DFT results

1. rutile titanium(IV) oxide: LDA static permittivity 179.7 [experiment: static permittivity = 114 (rutile, pigment)]
2. InScN2 (I-42d): PET-MAD-S 1.6 (machine-learned potential) shear modulus (Hill average) 48.70 GPa, Young's modulus (Hill average) 130.4 GPa, energy relative to the P3m1 structure 39.85 meV/atom, Poisson's ratio (Hill average) 0.339, longitudinal speed of sound in a polycrystal 6.223 km/s, transverse speed of sound in a polycrystal 3.072 km/s
3. Ti3PtSi4 (Pm), uniaxially strained by -2% along [001]: PBEsol volume 14.4 Å³ per atom
4. Ba2SrTi3O9 (P4mm): r²SCAN volume 12.6 Å³ per atom
5. Si4Ge3C (P-43m): PBEsol density of states at the Fermi level 0.057 states/eV per atom
6. K3Sb2Cl9 (P321), biaxial ε_∥ = -1.5%, (0001) plane: r²SCAN calculated smallest direct gap 2.880 eV
7. PbAl4 (R-3m): PET-OMat-S (machine-learned potential) elastic constant C11 57.95 GPa, elastic constant C12 60.78 GPa, elastic constant C13 43.60 GPa, elastic constant C33 71.06 GPa, elastic constant C44 1.34 GPa
8. In3AlO6 (R3): PBE+D3(BJ) (remark: without LO-TO splitting) top optical phonon 619 cm⁻¹
9. sodium metagermanate (Cmc21): r²SCAN mean electron mass 0.43 electron masses
10. FeAg (R-3m), (10-10) plane strained biaxially by +1.6%, remaining dimensions unchanged: PBE net moment 1.43 μB per atom
11. iridium(IV) selenide (P-3m1): LDA energy of formation -0.29 eV per atom
12. In5GaP6 (P3m1), +1.5% strain along the [0001] axis, no transverse cell relaxation: SCAN hole mass (harmonic mean over directions) 0.165 m_e
13. Ba2La2MnO6 (I4/mmm): r²SCAN net moment 0.40 μB per atom
14. In2NAs (R3m): LDA density of states within about 0.2 eV of the Fermi level 0.177 states/eV per atom
15. HfSi5N8 (Pm), biaxial ε_∥ = +1.2%, (001) plane: GFN1-xTB (tight binding) calculated smallest direct gap 1.830 eV
16. NaBiSe2 (R-3m): PBEsol energy of formation -0.72 eV per atom